Task: estimate the LAK on r2SCAN geometries result for diamond-structure Si (Fd-3m) in which Be replaces 0.781% of the atoms (N_Be = 3.9×10²⁰ cm⁻³) (periodic charge-neutral doping, pristine r2SCAN lattice constants, SOC not included) (remark: not checked against measurements).
Answer: change in VBM energy due to doping, with the host atom cores as reference 0.156 eV, unfolded weight at the valence band edge Ev 84 %, Be character of the VBM 5.2 %, energy shift of the bottom of the conduction band on doping, with the cores of the host atoms lined up 0.050 eV, band-unfolding weight of the CBM state 99 % and Be character at the bottom of the conduction band 0.2 %

Task: estimate the TASK on r2SCAN geometries result for H-doped ZnO (P63mc, 1.39% of O sites substituted, 5.9×10²⁰ cm⁻³) (periodic charge-neutral doping, pristine r2SCAN lattice constants, SOC not included) (remark: not checked against measurements).
Answer: change in VBM energy due to doping, with the host atom cores as reference -0.024 eV, unfolded weight at the valence band edge Ev 95 %, H character of the VBM 0.0 %, energy shift of the bottom of the conduction band on doping, with the cores of the host atoms lined up 0.058 eV, band-unfolding weight of the CBM state 98 % and H character at the bottom of the conduction band 1.1 %

Task: estimate the HSE06 on r2SCAN geometries result for F-43m InAs containing 5.6×10²⁰ cm⁻³ of Hg_In defects (3.12% of In sites) (neutral dopants in a periodic supercell, lattice constants fixed at the undoped r2SCAN+rVV10 values, without SOC) (remark: not checked against measurements).
Answer: change in VBM energy due to doping, with the host atom cores as reference 0.116 eV, unfolded weight at the valence band edge Ev 95 %, Hg character of the VBM 3.0 %, energy shift of the bottom of the conduction band on doping, with the cores of the host atoms lined up 0.036 eV, band-unfolding weight of the CBM state 100 % and Hg character at the bottom of the conduction band 1.4 %

Q: What does r²SCAN give for diamond (Fd-3m) with As on 0.781% of the C sites (1.4×10²¹ cm⁻³) (periodic array of neutral dopants, at the undoped r2SCAN lattice, no spin-orbit coupling) (remark: not checked against measurements)?
A: The change in VBM energy due to doping, with the host atom cores as reference is -0.007 eV, the unfolded weight at the valence band edge Ev is 99 %, the As character of the VBM is 1.1 %, the energy shift of the bottom of the conduction band on doping, with the cores of the host atoms lined up is -0.135 eV, the band-unfolding weight of the CBM state is 97 % and the As character at the bottom of the conduction band is 5.9 %.